gaseous Ni(CO)2(PMe3)⁻, doublet, anion of: dicarbonyl(trimethylphosphine)nickel | ωB97X-D3(BJ) | Ni–C distance (center to ligand): 1.761 Å | nickel–phosphorus distance: 2.120 Å | bond angle ∠(C–Ni–C): 130 degrees | ∠C–Ni–P: 115 degrees
reactant complex of the gas-phase ligand exchange Ni(CH2CHCH2)Cp + AlI3 → NiCpI + Al(CH2CHCH2)I2, singlet state | ωB97X-D3(BJ) | length of the Ni–C bond that is cleaved in the reaction: 1.93 Å | Ni-C MBO (bond broken on reaction): 1.79 | length of the Al–I bond that is cleaved in the reaction: 2.47 Å | Al-I MBO (bond broken on reaction): 1.15 | Ni–I distance (bond formed in the reaction): 5.01 Å | Mayer bond order of the new Ni–I bond made by the reaction: 0.00
gaseous NiCp(NO) | PBE0-D3(BJ) | d(Ni-C), central atom to ligand: 2.112 Å | d(Ni-N), central atom to ligand: 1.628 Å | intrinsic atomic orbital charge of the central Ni atom: 0.88 e | net Bader charge on the Ni center: 0.72 e
gaseous Ni(CO)3(N2), name: tricarbonyl(dinitrogen)nickel | ωB97X-D3(BJ) | Ni–C distance (center to ligand): 1.821 Å | Ni–N distance (center to ligand): 1.992 Å | bond angle ∠(C–Ni–C): 112 degrees | ∠C–Ni–N: 107 degrees
the reactant complex of the gas-phase silylation Ni(CH2CHCH2)2 + Si2H6 → Ni(CH2CHCH2)(SiH3) + SiH3CH2CHCH2, singlet | ωB97X-D3(BJ) | length of the Ni–C bond that is cleaved in the reaction: 2.01 Å | Ni-C MBO (bond broken on reaction): 1.65 | Si–Si distance (breaking bond): 2.85 Å | breaking Si–Si bond order from Mayer analysis: 0.24 | Ni–Si distance (bond formed in the reaction): 2.23 Å | Mayer bond order of the new Ni–Si bond made by the reaction: 0.68
the reactant complex of the gas-phase ligand exchange Ni(CH2CHCH2)Cp + AlH3 → NiHCp + AlH2(CH2CHCH2), singlet | ωB97X-D3(BJ) | length of the Ni–C bond that is cleaved in the reaction: 2.00 Å | Ni-C MBO (bond broken on reaction): 1.90 | length of the Al–H bond that is cleaved in the reaction: 1.72 Å | Al-H MBO (bond broken on reaction): 0.48 | Ni–H distance (bond formed in the reaction): 1.55 Å | Mayer bond order of the new Ni–H bond made by the reaction: 0.49
product complex of the gas-phase ligand exchange Ni(CH2CHCH2)Cp + AlH3 → NiH(CH2CHCH2) + AlH2Cp, singlet state | ωB97X-D3(BJ) | length of the Ni–C bond that is cleaved in the reaction: 3.57 Å | Ni-C MBO (bond broken on reaction): 0.00 | length of the Al–H bond that is cleaved in the reaction: 1.80 Å | Al-H MBO (bond broken on reaction): 0.43 | Ni–H distance (bond formed in the reaction): 1.54 Å | Mayer bond order of the new Ni–H bond made by the reaction: 0.48
the transition state of the gas-phase protolysis NiCp2 + N2H4 → Ni(NH2NH)Cp + CpH, singlet path | ωB97X-D3(BJ) | breaking Ni–C bond length: 2.17 Å | Mayer bond order for the Ni-C bond being cleaved: 0.88 | breaking H–N bond length: 1.50 Å | Mayer bond order for the H-N bond being cleaved: 0.24 | incipient Ni–N bond distance: 1.86 Å | BO_Mayer(Ni–N) of the forming bond: 0.85
product complex of the gas-phase silylation Ni(CH2CHCH2)Cp + SiH2Cl2 → Ni(SiHCl2)Cp + CH3CHCH2, singlet state | ωB97X-D3(BJ) | length of the Ni–C bond that is cleaved in the reaction: 1.99 Å | Ni-C MBO (bond broken on reaction): 1.30 | length of the H–Si bond that is cleaved in the reaction: 4.08 Å | H-Si MBO (bond broken on reaction): 0.00 | Ni–Si distance (bond formed in the reaction): 2.17 Å | Mayer bond order of the new Ni–Si bond made by the reaction: 0.89
gaseous Ni(CNMe), name: (methyl isocyanide)nickel | ωB97X-D3(BJ) | Ni–C distance (center to ligand): 1.712 Å
transition state of the gas-phase ligand exchange Ni(CH2CHCH2)Cp + Si2H6 → NiHCp + CH2CHCH2SiH2SiH3, triplet PES | ωB97X-D3(BJ) | breaking Ni–C bond length: 2.13 Å | Mayer bond order for the Ni-C bond being cleaved: 1.04 | breaking Si–H bond length: 1.81 Å | Mayer bond order for the Si-H bond being cleaved: 0.36 | incipient Ni–H bond distance: 1.59 Å | BO_Mayer(Ni–H) of the forming bond: 0.56
transition state of the gas-phase protolysis Ni(CH2CHCH2)Cp + HCl → NiCpCl + CH3CHCH2, on the S = 0 spin surface | ωB97X-D3(BJ) | breaking Ni–C bond length: 1.93 Å | Mayer bond order for the Ni-C bond being cleaved: 1.63 | breaking H–Cl bond length: 1.83 Å | Mayer bond order for the H-Cl bond being cleaved: 0.35 | incipient Ni–Cl bond distance: 3.02 Å | BO_Mayer(Ni–Cl) of the forming bond: 0.17
gaseous Ni(CO)(PH3)⁺, doublet, cation of: carbonyl(phosphine)nickel | ωB97X-D3(BJ) | nickel–carbon distance: 1.920 Å | nickel–phosphorus distance: 2.287 Å | ∠C–Ni–P: 180 degrees
the product complex of the gas-phase protolysis Ni(CH2CHCH2)Cp + HCl → Ni(CH2CHCH2)Cl + CpH, singlet | ωB97X-D3(BJ) | length of the Ni–C bond that is cleaved in the reaction: 2.16 Å | Ni-C MBO (bond broken on reaction): 0.80 | length of the H–Cl bond that is cleaved in the reaction: 4.95 Å | H-Cl MBO (bond broken on reaction): 0.00 | Ni–Cl distance (bond formed in the reaction): 2.18 Å | Mayer bond order of the new Ni–Cl bond made by the reaction: 0.80
transition state of the gas-phase protolysis Ni(CH2CHCH2)Cp + CH3OH → Ni(CH3O)Cp + CH3CHCH2, triplet PES | ωB97X-D3(BJ) | breaking Ni–C bond length: 2.17 Å | Mayer bond order for the Ni-C bond being cleaved: 0.74 | breaking H–O bond length: 1.20 Å | Mayer bond order for the H-O bond being cleaved: 0.42 | incipient Ni–O bond distance: 1.92 Å | BO_Mayer(Ni–O) of the forming bond: 0.50
gaseous Ni(CO)3(OH2) | PBE0-D3(BJ) | r(Ni-C) between the central atom and the ligand: 1.780 Å | r(Ni-O) between the central atom and the ligand: 2.260 Å | intrinsic atomic orbital (IAO) charge of the central Ni atom: 0.59 e | q$_{Bader}$(Ni), central atom: 0.51 e
transition state of the gas-phase protolysis Ni(CH2CHCH2)Cp + HCOOH → Ni(HCOO)Cp + CH3CHCH2, triplet PES | ωB97X-D3(BJ) | breaking Ni–C bond length: 2.12 Å | Mayer bond order for the Ni-C bond being cleaved: 1.20 | breaking H–O bond length: 1.19 Å | Mayer bond order for the H-O bond being cleaved: 0.50 | incipient Ni–O bond distance: 2.09 Å | BO_Mayer(Ni–O) of the forming bond: 0.41
the product complex of the gas-phase protolysis NiCp2 + CH3OH → Ni(CH3O)Cp + CpH, triplet | ωB97X-D3(BJ) | length of the Ni–C bond that is cleaved in the reaction: 2.51 Å | Ni-C MBO (bond broken on reaction): 0.38 | length of the H–O bond that is cleaved in the reaction: 5.04 Å | H-O MBO (bond broken on reaction): 0.00 | Ni–O distance (bond formed in the reaction): 1.81 Å | Mayer bond order of the new Ni–O bond made by the reaction: 0.89